Calculated properties

1. PdTeSe (space group #14), uniaxial strain ε = +1.6% along [010]: DFT-LDA (remark: doubtful: this method may have relaxed the cell to another structure than the given one) density of states within about 0.4 eV of the Fermi energy 0.547 states/eV per atom, energy relative to the unstrained structure 1.512 meV atom⁻¹, uniaxial stress (+ tensile, − compressive) 1.425 GPa
2. Ga2Al2AsSb3 (space group #160): r2SCAN meta-GGA lowest Γ-point phonon frequency excluding acoustic modes (imaginary reported as negative) 41.88 1/cm
3. PbF2 (space group Fm-3m): r2SCAN meta-GGA isotropic Poisson ratio (VRH) 0.356, longitudinal acoustic velocity (polycrystalline average) 3.769 km/s, polycrystalline transverse sound velocity 1.780 km/s, θD from elastic constants 230.7 K [experiment: Poisson's ratio = 0.334 (fluorite, 298 K, Hill average of single-crystal elastic constants, resonance), longitudinal speed of sound = 3.431 km/s (fluorite, 300 K, Hill average of single-crystal elastic constants, ultrasonic pulse), transverse speed of sound = 1.72 km/s (fluorite, polycrystal), Debye temperature = 221.2 K (fluorite, 300 K, from elastic constants, from room-temperature elastic constants, Hill average, ultrasonic pulse)]
4. TaTiC (space group #59): DFT (PBEsol) lowest Γ-point phonon frequency excluding acoustic modes (imaginary reported as negative) 108.7 1/cm
5. Ca4TeSe3 (space group #221): HSEsol+SOC theoretical lowest direct band-gap energy E_dir 2.512 eV
6. Na2PbGeTeSe3 (space group #8): r2SCAN meta-GGA low-frequency dielectric constant 30.8
7. Sr3As2 (space group P-3m1), on the lattice of Sr3P2: HSE06 hybrid DFT theoretical energy band gap 0.99 eV
8. LuSBr (space group #59), using the TbSBr cell parameters: rVV10 lowest Γ-point phonon frequency excluding acoustic modes (imaginary reported as negative) 51.13 1/cm
9. HfZrIn (space group #194): r2SCAN meta-GGA ρ 9.698 g/cm3, average nearest-neighbor distance 2.938 angstrom, a 5.021 angstrom, lattice parameter c 6.032 angstrom, average distance between Zr and its 11 nearest neighbours 3.222 angstrom, average distance between Hf and its 11 nearest neighbours 3.121 angstrom
10. CaAg3Ga (space group #107): PET-OMat-S (machine-learned potential) lowest Γ-point phonon frequency excluding acoustic modes (imaginary reported as negative) 65.91 1/cm
11. Se4O9 (space group #148), biaxially strained by -2% in the (0001) plane: DFT-LDA volume 11.6 Å3/atom
12. BTaO4 (space group F-43m): MACE-MPA-0 (machine-learned potential) (remark: without LO-TO splitting) top zone-centre optical mode 1023 1/cm